Simulation summary

Cu4AgIn (No. 65) was studied in DFT (r2SCAN), where its bulk modulus B equals 127 GPa. Au5InF8 (No. 119) was studied in BLYP (remark: doubtful: it includes the strain energy of another functional's geometry), where its ΔE_f equals -1.1 eV per atom. Al3BAs3Sb (No. 156) was studied in MACE-MPA-0 (machine-learned potential) (remark: without LO-TO splitting), where its highest Γ-point phonon frequency equals 427 cm-1. Al2In3Ga3N8 (No. 156) was studied in DFT (r2SCAN), where its ρ_calc equals 5.901 g/cc, its mean distance to the closest neighbouring atom equals 1.967 Å, its cell parameter a equals 3.291 Å, its length of lattice vector c equals 21.59 Å and its avg. NN distance at the Al site (4 neighbors) equals 1.952 Å. V3W5 (No. 123) (fixed Ta3W5 cell) was studied in hybrid DFT (HSE06), where its DOS within ~0.2 eV of E_F equals 0.554 states/eV per atom. K2AlTlI6 (No. 146) was studied in DFT (r2SCAN) (remark: without LO-TO splitting), where its highest Γ-point phonon frequency equals 210 cm-1. YGaAl3N5 (No. 44) (fixed InGaAl3N5 cell) was studied in DFT (r2SCAN), where its ε(0) equals 10. Within LAK, TiAgAl2 (No. 187) is found to have a DOS within ~0.2 eV of E_F of 0.453 states/eV per atom and a mean Fermi velocity ⟨v_F⟩ of 4.114 10⁵ m/s. Ir2RhTe3S6 (No. 12) was studied in PET-OMAD-S (machine-learned potential), where its ΔE_f equals -0.3 eV per atom. MoPt (No. 51) was studied in PET-MAD-S 1.6 (machine-learned potential), where its lowest Γ-point phonon frequency excluding acoustic modes (imaginary reported as negative) equals 91.20 cm-1. Within hybrid DFT (HSE06), Mn3Co4Pb (No. 139) is found to have a net magnetic moment μ of 2.4 μB/atom. Sc2SeTe2 (No. 166) was studied in optPBE-vdW, where its bulk modulus B equals 27 GPa. Within DFT (r2SCAN), CdSc2ZrO (No. 123) (fixed MgSc2ZrO cell) is found to have a lowest Γ-point phonon frequency excluding acoustic modes (imaginary reported as negative) of 124.2 cm-1, a phonon-induced electrical resistivity parallel to the basal plane at 300 K of 35.86 uOhm cm, a phonon resistivity ρ_ph parallel to c at T = 300 K of 30.52 uOhm cm, a dimensionless electron–phonon coupling λ_el-ph of 0.361 and a mean free path of electrons at 300 K of 5.626 nm. MnFe2Al3 (Cmmm) was studied in hybrid DFT (HSE06), where its DOS within ~0.4 eV of E_F equals 0.284 states/eV per atom and its maximum spin magnetic moment on a single atom equals 3.687 Bohr magnetons. B2 rhodium aluminide (ε_biax = +2% in the (111) plane, all other strains zero) was studied in DFT (r2SCAN), where its lowest Γ-point phonon frequency excluding acoustic modes (imaginary reported as negative) equals 255.0 cm-1. Within DFT (r2SCAN), CdSnGe2O6 (No. 146) (remark: doubtful: it includes the strain energy of another functional's geometry) is found to have a ΔE_f of -1.6 eV per atom.